DFT results

Crystal & Space group & Case & Method & Result \\
\hline
Hf$_3$WAl$_2$C$_2$ & P3m1, #156 & - & PET-OMat-S (machine-learned potential) & elastic stiffness c44 115.1 GPa; ν$_H$ 0.219 \\
SnGe$_3$ & R3m, #160 & (11$\bar{2}$0) slab, film thickness: 8.3 Å, termination: H & RPBE & IP 4.41 eV \\